Simulation summary

r2SCAN+D3(BJ) gives a neutral Zn-site vacancy (site 1 of 3) in HgZn5Te6 [R3, #146] (24-atom supercell, referenced to the pure elements) a formation energy of 2.55 eV.
SevenNet-0+D3(BJ) (machine-learned potential) predicts that neutral interstitial As in BaSr8As6 [R-3, #148] (30-atom supercell, referenced to the pure elements) (remark: doubtful: it relaxed to a cell whose proportions differ from the given one's by over 8%) has a formation energy of -0.14 eV.
MACE-MPA-0 (machine-learned potential) gives a neutral Rh-on-Ti antisite defect (next to 8 Ti) in Ti5Rh3 [Im-3m, #229] (supercell of 32 atoms, under rhodium-rich conditions) a formation energy of -2.19 eV.
r2SCAN predicts that a neutral Ir vacancy in Mo3IrPtAl3 [R3] (32-atom cell, from the pure elements) has a formation energy of 3.11 eV.
MACE-MPA-0 (machine-learned potential) gives a neutral In-site vacancy (site 8 of 8) in In8N7As [Pm, #6] (32-atom supercell, referenced to the pure elements) a formation energy of 1.40 eV.
MACE-MPA-0 (machine-learned potential) gives a neutral Fe vacancy (site 1 of 3) in Fe5NiB6 [Amm2] (36-atom cell, from the pure elements) a formation energy of 1.71 eV.
PET-OMat-S (machine-learned potential) gives a neutral Al-on-Ru antisite defect in TiRuNiAl [F-43m, #216] (32-atom supercell, referenced to the pure elements) a formation energy of 1.46 eV.
PBEsol gives a neutral N vacancy (next to 3 Ga, 1 In and 2 Sc) in ScInGa2N4 [C2/m] (32-atom cell, from the pure elements) a formation energy of 2.77 eV.
PBEsol predicts that a neutral In-site vacancy in Ti3In [Pm-3n, #223] (supercell of 32 atoms, under titanium-rich conditions) has a formation energy of 2.88 eV.
SevenNet-0 (machine-learned potential) gives a neutral P-site vacancy (site 1 of 2) in KNaMg2P2 [P4mm, #99] (24-atom supercell, referenced to the pure elements) a formation energy of 2.68 eV.
optPBE-vdW gives a neutral In-on-Ga antisite defect (site 2 of 7) in InGa7As8 [Pm, #6] (32-atom supercell, referenced to the pure elements) (remark: doubtful: it includes the strain energy of another functional's geometry) a formation energy of 0.58 eV.
r2SCAN+D4 gives a neutral N vacancy (site 1 of 5) in AlN [R3m] (70-atom cell, N-rich) (remark: doubtful: it includes the strain energy of another functional's geometry) a formation energy of 6.69 eV.
BEEF-vdW gives a neutral S-site vacancy in USiS [P4/nmm, #129] (24-atom supercell, referenced to the pure elements) (remark: doubtful: it includes the strain energy of another functional's geometry) a formation energy of 4.06 eV.
PBEsol predicts that a neutral O-site vacancy (site 3 of 3) in Mn4SnO8 [C2/m, #12] (26-atom supercell, referenced to the pure elements) (remark: not the ground state) has a formation energy of 3.46 eV.
HSE06 gives a neutral Ru-on-Al antisite defect in RuPt2NiAl4 [I4/mmm, #139] (32-atom supercell, referenced to the pure elements) (remark: doubtful: it includes the strain energy of another functional's geometry) a formation energy of 2.33 eV.
PBEsol predicts that a neutral N-site vacancy (site 4 of 5) in Ta3W5C3N5 [Pm, #6] (32-atom supercell, referenced to the pure elements) has a formation energy of 0.55 eV.